Simulation summary

| Compound | Symmetry | System | Theory | Average volume per atom [Å³ per atom] |
|---|---|---|---|---|
| WPt3 | P-3m1 | - | DFT (PBEsol) | 15.2 |
| Al<sub>2</sub>Co<sub>3</sub>Si | P-3m1, #164 | - | r2SCAN meta-GGA | 11.0 |
| InTa | P4/nmm, #129 | no spin | r2SCAN meta-GGA | 20.4 |
| β-Cd<sub>3</sub>TeO<sub>6</sub> | - | - | HSE06 hybrid DFT | 13.6 |
| Y7Ir16SbO48 | P-31m | - | r2SCAN meta-GGA | 12.3 |
| KC<sub>6</sub> | P6<sub>3</sub>/mmc, #194 | - | r2SCAN+rVV10 | 12.0 |
| In<sub>2</sub>SeS<sub>2</sub> | R-3m, #166 | - | r2SCAN meta-GGA | 24.4 |
| AlSi<sub>4</sub>C<sub>4</sub>N | R3m, #160 | - | r2SCAN+rVV10 | 10.3 |